DFT results

YSc(001) slab [Pmma], terminated by Y over Sc | r²SCAN | vertical relaxation of surface yttrium (negative towards the centre of the slab) -0.03 angstrom
cubic BaF2(331) slab [Fm-3m], terminated by F over Ba | r²SCAN | vertical relaxation of surface fluorine (negative towards the centre of the slab) -0.07 angstrom
cubic perovskite SrNbO3(210) slab, terminated by half a plane of SrO over NbO2 | r²SCAN | vertical relaxation of surface strontium (negative towards the centre of the slab) -0.18 angstrom | vertical relaxation of surface oxygen (negative towards the centre of the slab) -0.20 angstrom
KSi2P3(11-1) slab [C2/c], terminated by Si over 2 P and 2 P | r²SCAN | vertical relaxation of surface silicon (negative towards the centre of the slab) -0.65 angstrom
SrVN2(100) slab [P2_1/c], terminated by Sr over N | r²SCAN | vertical relaxation of surface strontium (negative towards the centre of the slab) -0.09 angstrom
Cr2AlB2 [Cmmm], (110) surface, ending in Cr over B | r²SCAN | vertical relaxation of surface chromium (negative towards the centre of the slab) -0.02 angstrom
AgPtF5(13-1) slab [C2/c], terminated by half a plane of F over F, half a plane of F and F | r²SCAN | vertical relaxation of surface fluorine (negative towards the centre of the slab) -0.07 angstrom
B2 TaRu(110) slab [Pm-3m], terminated by TaRu over TaRu | r²SCAN | vertical relaxation of surface tantalum (negative towards the centre of the slab) 0.05 angstrom | vertical relaxation of surface ruthenium (negative towards the centre of the slab) -0.19 angstrom
spinel CdRh2O4(110) slab, terminated by half a plane of Rh over O | r²SCAN | vertical relaxation of surface rhodium (negative towards the centre of the slab) -0.25 angstrom
In2BiSb(110) slab [I-42d], terminated by In2BiSb over In2BiSb | r2SCAN+rVV10 | vertical relaxation of surface indium (negative towards the centre of the slab) -0.59 angstrom | vertical relaxation of surface bismuth (negative towards the centre of the slab) 0.36 angstrom | vertical relaxation of surface antimony (negative towards the centre of the slab) 0.29 angstrom
Rb2SiAs2(010) slab [Ibam], terminated by Rb over As | r2SCAN+rVV10 | vertical relaxation of surface rubidium (negative towards the centre of the slab) 0.03 angstrom
MgNb3O8(010) slab [Cm], terminated by MgNb3O8 over MgNb3O8 | r²SCAN | vertical relaxation of surface magnesium (negative towards the centre of the slab) -0.01 angstrom
CaMnSb2(100) slab [P4/nmm], terminated by CaMnSb2 over CaMnSb2 | r2SCAN+rVV10 | vertical relaxation of surface calcium (negative towards the centre of the slab) -0.24 angstrom | vertical relaxation of surface manganese (negative towards the centre of the slab) -0.32 angstrom | vertical relaxation of surface antimony (negative towards the centre of the slab) 0.10 angstrom
Li3In2(10-11) slab [R-3m], terminated by Li over In, Li and In | r²SCAN | vertical relaxation of surface lithium (negative towards the centre of the slab) 0.31 angstrom
RbMnCl3·2H2O(021) slab [P-1], terminated by ClH over RbMnClH2O2 | r2SCAN+U | vertical relaxation of surface chlorine (negative towards the centre of the slab) 0.00 angstrom
Ba4In2Te2S5 [P4/mbm], (100) surface, ending in Te over BaS2 | r2SCAN+rVV10 | vertical relaxation of surface tellurium (negative towards the centre of the slab) -0.02 angstrom
Co2TiSi(110) slab [Fm-3m], terminated by Co2TiSi over Co2TiSi | r²SCAN | vertical relaxation of surface cobalt (negative towards the centre of the slab) -0.13 angstrom | vertical relaxation of surface titanium (negative towards the centre of the slab) 0.08 angstrom | vertical relaxation of surface silicon (negative towards the centre of the slab) -0.03 angstrom
Ca5Pd2(001) slab [C2/c], terminated by CaPd over Ca | r²SCAN | vertical relaxation of surface calcium (negative towards the centre of the slab) -0.03 angstrom | vertical relaxation of surface palladium (negative towards the centre of the slab) -0.27 angstrom
tetragonal LiErO2(001) slab, terminated by O over LiEr | r²SCAN | vertical relaxation of surface oxygen (negative towards the centre of the slab) -0.35 angstrom
BaTi10O20(01-1) slab [P-1], terminated by Ba over 5 O | r2SCAN+U | vertical relaxation of surface barium (negative towards the centre of the slab) -0.48 angstrom
CuSeO3 [P-1], (010) surface, ending in O over O and Cu | r²SCAN | vertical relaxation of surface oxygen (negative towards the centre of the slab) -0.03 angstrom
Ca3WO6(10-1) slab [P2_1/c], terminated by O over O, O and Ca | r²SCAN | vertical relaxation of surface oxygen (negative towards the centre of the slab) -0.27 angstrom
Y4Mo4O11(010) slab [Pbam], terminated by Y over Y and 4 O | r2SCAN+U | vertical relaxation of surface yttrium (negative towards the centre of the slab) -0.26 angstrom
rock salt InSe(110) slab [Fm-3m], terminated by InSe over InSe | r²SCAN | vertical relaxation of surface indium (negative towards the centre of the slab) 0.34 angstrom | vertical relaxation of surface selenium (negative towards the centre of the slab) -0.38 angstrom
EuAuIn2(001) slab [Cmcm], terminated by In over EuAu | r²SCAN | vertical relaxation of surface indium (negative towards the centre of the slab) -0.06 angstrom
double perovskite Y2CoRuO6(010) slab, terminated by 2 O over Y | r2SCAN+U | vertical relaxation of surface oxygen (negative towards the centre of the slab) -0.21 angstrom
delafossite PdCrO2(10-11) slab, terminated by half a plane of Pd over O | r²SCAN | vertical relaxation of surface palladium (negative towards the centre of the slab) -0.36 angstrom
Zn5Te4S(010) slab [Imm2], terminated by Zn over Te, Te, Zn and ZnS | r2SCAN+rVV10 | vertical relaxation of surface zinc (negative towards the centre of the slab) -0.53 angstrom
SrLaZn10(001) slab [Pmmm], terminated by half a plane of SrZn over Zn | r²SCAN | vertical relaxation of surface strontium (negative towards the centre of the slab) -0.08 angstrom | vertical relaxation of surface zinc (negative towards the centre of the slab) -0.27 angstrom
GaAl7O12(10-11) slab [R-3], terminated by 4 O over 4 Al | r²SCAN | vertical relaxation of surface oxygen (negative towards the centre of the slab) -0.06 angstrom
CuNbTe2(10-2) slab [P2_1/m], terminated by Te (out of CuTe) over Cu (out of CuTe) and Nb | r²SCAN | vertical relaxation of surface tellurium (negative towards the centre of the slab) 0.04 angstrom
LaZnB5O10(001) slab [P2_1/c], terminated by BO (out of BO2) over O (out of BO2) and B | r²SCAN | vertical relaxation of surface boron (negative towards the centre of the slab) -0.75 angstrom | vertical relaxation of surface oxygen (negative towards the centre of the slab) 0.00 angstrom